When an In atom (with a share of the trapped electrons; neighbours O at 2.07, 2.22 and 2.26 Å; nearest metal In at 2.81 Å; 4.02 Å from the defect) at an O vacancy holding one H (charge -1; as H on metal; the missing O was bonded to 2 Ga and 1 Zn; nearest metals Ga at 1.8 Å, Zn at 2.0 Å, Ga at 2.8 Å, Zn at 3.1 Å and Zn at 3.6 Å) in low-density a-InGaZnO₄ model with ρ = 5.24 g·cm⁻³ is calculated with HSE06 ΔSCF on r²SCAN geometries (remark: not checked against measurements; a learned potential made the glass; it may ionize in a larger cell; metals trap two of the electrons, and in HSE06 such forms are almost never as stable as charge +1; without the cell's charged background, about 0.2 eV higher per unit of positive charge), the In 3d core-level shift (CLS) from the mean In binding energy in the pristine film is -0.58 eV.